Calculations on the neutral O interstitial in CsCl-type ZnZr (32-atom supercell) with DFT-PBEsol yield an electronic density of states near the Fermi level (within about 0.4 eV) of 0.493 states/eV per atom.

Calculations on Sc substituting for Ru in Ru2B3 (space group P63/mmc) (1 in 16) with BEEF-vdW yield an electronic density of states near the Fermi level (within about 0.4 eV) of 0.253 states/eV per atom.

Calculations on the (110) surface of Ti3RuZn2 (space group P4/mmm) (10.9 Å film) with DFT-HSE06 yield an electron work function of 4.6 eV.

Calculations on a MoCr(0 1 0) slab (space group Cmmm) (8.5 Å thick film) with DFT-PBEsol yield an average nearest-neighbor distance of 2.491 angstrom, a separation of the film's two opposite outermost atomic planes of 6.499 angstrom and a minimum atomic pair distance r_min of 2.404 angstrom.

With DFT-r2SCAN, we obtain for a substitutional Hg impurity at the Cd site (site 1 of 2) in MgCdTe2 (space group P1) (on 1 of 8 sublattice sites) a substitution energy of 0.8 eV.

With DFT-r2SCAN, we obtain for neutral Sb on the Ca site in Ca2RhNi3Sb4 (space group P-4m2) (30-atom supercell) an electronic density of states near the Fermi level (within about 0.4 eV) of 0.534 states/eV per atom.

With DFT-HSE06, we obtain for Ni substituting for Cu in LaCuZnGa2 (space group I-4m2) (1 in 5) a substitution energy of 0.0 eV.

Calculations on a neutral Mg-on-In antisite in Mg3ZnIn2 (space group P4/mmm) (24-atom cell) with MS-B86bl yield an electronic density of states near the Fermi level (within about 0.4 eV) of 0.383 states/eV per atom.